DFT results

We ran BEEF-vdW on a neutral Pb vacancy defect (site 1 of 3) in monoclinic Pb3Se2Sn3Te4 in Cm, no. 8 (36-site supercell, all Δμ = 0 relative to the elemental phases) (remark: doubtful: it includes the strain energy of another functional's geometry) and found that its defect formation enthalpy ΔH_f is 1.12 eV.